First-principles data

Calculations on orthorhombic TiFeGe2 (titanium iron germanide) (Pbam, No. 55) with r²SCAN yield a volume dependence of the magnetic moment, ∂ln m/∂ln V of 1.57 and a bulk modulus of 132 GPa.
Calculations on monoclinic Na3U2TaN6 (sodium uranium tantalum nitride) (C2/m, No. 12) with r²SCAN yield a magnitude of the spin contribution to the uranium magnetic moment in the presence of SOC of 0.82 μ_B.
Calculations on trigonal BaTi(AsO4)2 (P-3, No. 147) with r²SCAN yield a Pugh ratio (K/G) of 1.34, a longitudinal sound velocity of 4.46 km/s, a shear wave velocity of 2.73 km/s, a mean acoustic wave velocity of 3.01 km/s, a θD of 369 K and a theoretical minimum κL of 0.93 W m⁻¹ K⁻¹.
With r²SCAN, we obtain for NbCuGeSi (P4/nmm) an electric field gradient (EFG) Vzz at silicon nuclei of 3.48 ×10²¹ V/m² and a quadrupole asymmetry parameter for silicon of 0.00.
With r2SCAN+rVV10, we obtain for orthorhombic Rb2AgTaTe4 (rubidium silver tantalum telluride) (Fddd, No. 70) an electric field gradient (EFG) Vzz at tantalum nuclei of -3.87 ×10²¹ V/m², a quadrupole asymmetry parameter for tantalum of 0.24, a size of the Ta NMR quadrupolar coupling CQ of 297 MHz, a highest ν_NQR(Ta) of 63.2 MHz, an electric field gradient (EFG) Vzz at tellurium nuclei of 14.1 ×10²¹ V/m² and a quadrupole asymmetry parameter for tellurium of 0.41.
Calculations on LaNiZn2 (R3m) with r²SCAN yield a mean net atomic charge of La from Bader analysis of 1.32 e, a mean net atomic charge of Ni from Bader analysis of -0.71 e and a mean net atomic charge of Zn from Bader analysis of -0.31 e.
Calculations on tetragonal intermetallic Ti8RhCu3 (P4/mmm, No. 123) with r²SCAN yield a CIELAB lightness L* of 83, a colour parameter a* of -4, a color parameter b* of 4 and a chroma C* of 6.
Calculations on monoclinic intermetallic LaMg3Ir (P2_1/m, No. 11) with r²SCAN (remark: metallic, and in good metals electrons carry most of the heat) yield a Pugh ratio (K/G) of 2.58, a longitudinal sound velocity of 3.70 km/s, a shear wave velocity of 1.87 km/s, a mean acoustic wave velocity of 2.10 km/s, a θD of 218 K and a theoretical minimum κL of 0.51 W m⁻¹ K⁻¹.
With r²SCAN, we obtain for cubic intermetallic ScMgRh4 (F-43m, No. 216) an interband imaginary permittivity ε″ at 0.5 eV of 73, an interband imaginary permittivity ε″ at 0.75 eV of 77, an interband imaginary permittivity ε″ at 1 eV of 72, an interband imaginary permittivity ε″ at 1.25 eV of 45, an interband imaginary permittivity ε″ at 1.5 eV of 44 and an interband imaginary permittivity ε″ at 2 eV of 29.
With r2SCAN+rVV10, we obtain for orthorhombic C2H6N2O (P2_12_12_1, No. 19) an electron band mass of 12.00 m0.
With r²SCAN, we obtain for tetragonal CaRhGe3 (calcium rhodium germanide) (I4mm, No. 107) an interband imaginary permittivity ε″ at 0.5 eV of 53, an interband imaginary permittivity ε″ at 0.75 eV of 47, an interband imaginary permittivity ε″ at 1 eV of 46, an interband imaginary permittivity ε″ at 1.25 eV of 57, an interband imaginary permittivity ε″ at 1.5 eV of 30 and an interband imaginary permittivity ε″ at 2 eV of 11.
Calculations on monoclinic RbCuIrBr6 (rubidium copper iridium bromide) (C2, No. 5) with r2SCAN+rVV10 yield a calculated band gap Eg of 0.3 eV.